Calculated properties

compound, system, functional, remark, result
monoclinic HfO2(001) between Ti3AlC(001) electrodes, Al atom (bonded to 1 O at 1.83 Å and 8 Ti at 2.67 to 3.16 Å; bonded to the added O; 4.1 Å into the electrode from the electrode's outer plane) at interstitial O (4.1 Å into the electrode from the electrode's outer plane) in a stack, r2SCAN ΔSCF, atoms' shifts narrowly missed their lab check; one small model of the interface; the stack's own moments are left out; the frozen core made Al's shifts 12% off in test molecules, Al 2p core-level shift relative to the same atom in the defect-free structure 0.56 eV
amorphous In-Ga-Zn oxide (In:Ga:Zn = 5:1:6), "In atom (bonded to 6 O; 3.57 Å from the defect) at an O vacancy holding one H (charge -1; as H on metal; the missing O was bonded to 1 In and 3 Zn; nearest metals Zn at 1.6 Å, Zn at 1.8 Å, In at 2.0 Å, Zn at 2.2 Å and Zn at 3.1 Å)", LAK on r2SCAN geometries, "such values missed their lab check, which had only other elements; a learned potential made the glass; it may ionize in a larger cell; metals trap two of the electrons, and in HSE06 such forms are almost never as stable as charge +1", QCC C_Q for In-115 144 MHz
"substrate-free ZrO2 film 3 cation layers thick, cut parallel to the (101) plane of the tetragonal P42/nmc crystal", "Miller indices referred to a 3.6 × 3.6 × 5.2 Å cell, clean surface", HSE06 on r2SCAN+rVV10 geometries, this method missed its lab check; the k-mesh can miss a band edge, depth of the bulk valence band maximum below the average of the two surface vacuum levels 8.28 eV
"near-interfacial V_O in an amorphous Al2O3/InGa3Zn2O8 bilayer, both layers amorphous", "1.9 Å into the amorphous Al2O3 from interface 2, total charge 0, reaction: the O vacancy + H2 → 2 H on its cations", HISS, one path at one site in one model; not checked against measurements, energy of the final state with respect to the neutral site plus free H2 -0.24 eV
"B-doped ZnO (P63mc, 2.78% of Zn sites substituted, 1.2×10²¹ cm⁻³)", "periodically repeated neutral dopants, lattice constants fixed at the undoped r2SCAN values, no SOC", HSE06 on r2SCAN geometries, not checked against measurements, Fermi level relative to the conduction band minimum in the rigid-band model of the undoped host with the same number of electrons 1.175 eV; Fermi-level density of states N(E_F) for the same number of electrons in rigid host bands 1.9e+21 per eV per cm³
substitutional Mg on Al sites at the (112)[1-10] symmetric tilt grain boundary of θ-phase CuAl2, 1 solute atom per 0.83 nm², DFT-r2SCAN, not checked against measurements, "lowest segregation energy, referenced to a substitutional site in bulk CuAl2 (negative values favour segregation) -0.37 eV"
amorphous oxide of In and Ga in the atomic ratio 1:5, "O atom (bonded to 1 In and 2 Ga at 1.87 to 2.12 Å), sample 1, generated by quenching, no defect introduced", r2SCAN with semicore states, such values missed their lab check; a learned potential made the glass, ¹⁷O NMR quadrupolar coupling parameter C_Q 5.83 MHz
bare Mo(110), "reaction MoOCl4 → MoOCl3* + Cl* at a full inhibitor layer of butanethiol (bound by BuSH → C4H9S* + ½ H2; 5.9 per nm²), less one molecule per cell,, 1.54 nm² cell", r2SCAN+rVV10, "an unconfirmed saddle; the inhibitors move aside, over an unknown barrier", shorter of the two reacting Mo-Cl distances at the TS 2.44 Å; longer reacting Mo-Cl distance at the transition state 2.85 Å; distance between the two reacting molybdenum atoms at the transition state 2.84 Å
reaction TaH2Cp2* → TaHCp2* + H* on Si-terminated TaSi2(10-12), -, RPBE//rev-vdW-DF2, this method puts whole depositions too far uphill, "reaction energy relative to isolated adsorbed species, without coadsorbate interactions 0.14 eV"
amorphous oxide of In and Zn in the atomic ratio 2:1, "In atom (neighbours O at 2.07, 2.10, 2.11 and 2.33 Å; nearest metal In at 3.09 Å; 2.16 Å from the defect) at an O vacancy holding one H (charge 0; as H on metal; the missing O was bonded to 4 In; nearest metals In at 2.0 Å, In at 2.2 Å, In at 2.2 Å, In at 2.7 Å and Zn at 3.6 Å)", HSE06 on r2SCAN geometries, not checked against measurements; a learned potential made the glass; it may ionize in a larger cell; this method's Ga and In couplings were 30 to 70% too small in two measured radicals; the isotropic part lacks core polarization; this form is never the stable one in HSE06, A_iso(¹¹⁵In) 1278 MHz; ¹¹⁵In hyperfine coupling tensor principal component (smallest in magnitude) 1234 MHz; second-strongest principal hyperfine coupling to the indium-115 nucleus 1235 MHz; A_max(¹¹⁵In) (hyperfine principal value of largest magnitude) 1364 MHz
a-In–Ga–Zn–O with cation ratio In:Ga:Zn = 1:1:4, "O atom (bonded to 2 In and 1 Ga at 1.87 to 2.17 Å), sample 1, generated by quenching, no defect introduced", HSE06 on r2SCAN geometries, such values missed their lab check; a learned potential made the glass, ¹⁷O NMR quadrupolar coupling parameter C_Q 4.06 MHz
gallium nitride, "N-on-Ga antisite defect, total spin moment of 1 μB in the +1 charge state and 0 μB in the 0 charge state", DFT-r2SCAN, -, "generalized coordinate change ΔQ, charge states +1/0 1.85 amu^½ Å; ΔR_max between charge states +1 and 0 0.30 Å"